## Zr6PtBiSb (P-6)
HSE06 results
v_L (polycrystal): 4.897 km/s
polycrystalline transverse sound velocity: 2.762 km/s
Debye temperature derived from elastic moduli: 325.7 K

## sodium thallium zinc sulfide NaTlZnS2 (C2/m)
r2SCAN results
ρ: 4.863 g cm⁻³
average nearest-neighbor distance ⟨d_NN⟩: 2.562 Å
a-axis length: 17.18 Å
length of lattice vector b: 3.985 Å
c: 7.907 Å
angle β between the conventional lattice vectors a and c: 115.8 deg

## Ruddlesden-Popper Ba2SnO4 (I4/mmm)
r2SCAN results
remark: without LO-TO splitting
highest phonon wavenumber at q = 0 (without LO–TO splitting): 605 cm⁻¹

## intermetallic Sc3Sn (P63/mmc)
PBEsol+SOC results
electronic DOS in a window of about ±0.2 eV centered on the Fermi energy: 1.815 states/eV per atom

## potassium metagallate (Pna21)
HISS results
remark: without LO-TO splitting
highest phonon wavenumber at q = 0 (without LO–TO splitting): 838 cm⁻¹

## MgLaAuGe2 (I-4m2)
r2SCAN results
formation energy: -0.69 eV/atom

## intermetallic LaCu2Au (P4/mmm), on the lattice of LaPd2Au
vdW-DF3-opt1 results
electronic DOS in a window of about ±0.2 eV centered on the Fermi energy: 0.583 states/eV per atom
⟨v_F⟩: 4.915 10⁵ m/s

## intermetallic Ta3Pd (Pm-3n)
HISS+SOC results
calculated VBM–CBM gap: 0.00 eV